With DFT (LDA), we obtain for the (10-10) surface plane of InScO₃ (P6₃/mmc) (9.0 Å slab) a valence band maximum below the vacuum level of 6.02 eV.